Computed values

[LDA on r2SCAN+rVV10 geometries] polar Pca2_1 Hf0.5Zr0.5O2(001) slab between the (110) faces of two tungsten electrodes shorted together, 8 cation planes thick, ordered alloy, bcc W strained to fit the film, abrupt single-domain model, polarization counted from cubic fluorite, with Zr in place of all the outermost cations at its top interface, at the bottom electrode (remark: the same calculation in r2SCAN+rVV10 missed its lab check; includes any change in the interface's bonding): electron barrier with polarization pointing away from the electrode minus that with it pointing toward the electrode = -0.44 eV
[LDA on r2SCAN+rVV10 geometries] shorted metal/ZnO/metal structure ((0001)-oriented wurtzite film, Co(0001) electrodes), 8 cation monolayers, hcp Co strained to match the film in-plane, atomically abrupt single-domain model (remark: the same calculation in r2SCAN+rVV10 missed its lab check; an electrode reconstructed; carriers spilled into the film in r2SCAN+rVV10, so barriers and fields reflect a pinned band edge, not the interface; includes any change in the interface's bonding): electron barrier with polarization pointing away from the electrode minus that with it pointing toward the electrode = -0.72 eV